DFT results

[r²SCAN] MgAg8In2 in C2/m: formation energy = -0.07 eV/atom
[r²SCAN+rVV10] RbKCd2P2 in P-3m1, no. 164: conduction-band effective mass parallel to the ab plane = 0.070 mₑ, c-axis electron effective mass = 0.36 mₑ
[r²SCAN] Ni5Sn7 in I4mm, no. 107: orbital-resolved DOS at EF for Ni 3d (eV⁻¹ per Ni atom) = 0.37, orbital-resolved DOS at EF for Sn 5s (eV⁻¹ per Sn atom) = 0.081, orbital-resolved DOS at EF for Sn 5p (eV⁻¹ per Sn atom) = 0.22
[r²SCAN] InW4Se8 in F-43m: electron effective mass m* = 7.70 mₑ